First-principles data

1. europium hydride chloride (space group No. 129), +1% [110] uniaxial strain: PBEsol+SOC maximum atom-resolved spin moment 6.601 Bohr magnetons, maximum absolute m<sub>orb</sub> over all atomic sites 0.126 Bohr magnetons
2. AlRuCrHf (space group No. 216), under biaxial strain of +2.4% in the (111) plane: rSCAN maximum atom-resolved spin moment 3.309 Bohr magnetons